Simulation summary

When a neutral Ge vacancy (site 3 of 4) in SnGe4 (C2/m) (30-atom cell) is calculated with mBEEF, the D(E) averaged from about 0.4 eV below to about 0.4 eV above E_F is 0.222 states/eV per atom.

When a neutral V_Nb center in Zr₄Nb₂C₃N₃ (C2/m, no. 12) (36-atom cell) is calculated with r²SCAN+rVV10, the D(E) averaged from about 0.4 eV below to about 0.4 eV above E_F is 0.203 states/eV per atom.

When cubic zirconium trialuminide is calculated with MS0, the D(E) averaged from about 0.4 eV below to about 0.4 eV above E_F is 0.410 states/eV per atom.

When Zr₈C₃N₅ (Cm, no. 8) is calculated with DFT-LDA, the D(E) averaged from about 0.4 eV below to about 0.4 eV above E_F is 0.263 states/eV per atom.

We ran vdW-DF-cx on 1T-titanium ditelluride (P3̄m1, no. 164) and found that its D(E) averaged from about 0.4 eV below to about 0.4 eV above E_F is 0.521 states/eV per atom.

When intermetallic Ti₅NbIr₆ (Immm, no. 71) is calculated with DFT (PBEsol), the D(E) averaged from about 0.4 eV below to about 0.4 eV above E_F is 0.607 states/eV per atom, the modulus of rigidity (Hill average) is 101.5 GPa, the VRH-averaged elastic modulus E is 268.8 GPa, the ν_VRH is 0.324, the longitudinal wave velocity of the polycrystalline aggregate is 5.284 km s⁻¹ and the S-wave velocity of the polycrystalline material is 2.696 km s⁻¹.

When a neutral Oᵢ center in intermetallic Ta₄CuGa (P4/mcc, no. 124) (24-atom cell) is calculated with EV93, the D(E) averaged from about 0.4 eV below to about 0.4 eV above E_F is 0.640 states/eV per atom.

We ran HSE06 hybrid DFT on intermetallic Pt₄ZnIn₂Ga (Fmm2, no. 42) and found that its D(E) averaged from about 0.4 eV below to about 0.4 eV above E_F is 0.292 states/eV per atom.

When a Mo_Ti center (site 1 of 2) in Ti₄SnC₂Se (P6̄m2, no. 187) (1 in 16) is calculated with r²SCAN+D3(BJ)-ATM+SOC, the D(E) averaged from about 0.4 eV below to about 0.4 eV above E_F is 0.432 states/eV per atom.

When intermetallic RhAu₂Bi₄ (C2/m, no. 12) is calculated with HSE06 hybrid DFT, the D(E) averaged from about 0.4 eV below to about 0.4 eV above E_F is 0.394 states/eV per atom.

When a neutral V_Sn center in Ba₃AlSn₂O₉ (barium aluminum tin oxide) (P3̄m1, no. 164) (30-atom cell) is calculated with DFT (PBEsol), the D(E) averaged from about 0.4 eV below to about 0.4 eV above E_F is 0.848 states/eV per atom.

When a neutral V_Y center in Mg₃Y₃PtCuZn (P3, no. 143) (27-atom cell) is calculated with r²SCAN+SOC, the D(E) averaged from about 0.4 eV below to about 0.4 eV above E_F is 0.722 states/eV per atom.

We ran HSE06 hybrid DFT on a P_S center (3-fold site) in LiMn₃S₄F₂ (P3̄m1, no. 164) (1 in 12) and found that its D(E) averaged from about 0.4 eV below to about 0.4 eV above E_F is 0.209 states/eV per atom, its spin polarization near the Fermi level is 91.15 %, its total magnetization of the cell is 35.06 μ_B and its largest local spin magnetic moment μ_spin is 4.296 μ_B.

We ran r²SCAN+SOC on a Na_Al center in purple plague (AuAl₂) (3.12% Na) (remark: doubtful) and found that its D(E) averaged from about 0.4 eV below to about 0.4 eV above E_F is 0.313 states/eV per atom.

We ran r2SCAN meta-GGA on Mn3Si (Pmmn) (remark: doubtful: two programs disagree under PBEsol) and found that its D(E) averaged from about 0.4 eV below to about 0.4 eV above E_F is 0.734 states/eV per atom, its spin polarization near the Fermi level is -4.89 % and its largest local spin magnetic moment μ_spin is 3.137 μ_B. When Mn3Si (D0_3, Fm-3m) is measured, the ordered moment is 1.72 μB (for Mn, 4.2 K, C site).

We ran MS1 on a Ga_Si center in YMn₂Si₂ (yttrium manganese silicide) (I4/mmm, no. 139) (5.56% Ga) and found that its D(E) averaged from about 0.4 eV below to about 0.4 eV above E_F is 0.486 states/eV per atom, its spin polarization near the Fermi level is -29.51 %, its total magnetization of the cell is 35.97 μ_B and its largest local spin magnetic moment μ_spin is 2.326 μ_B.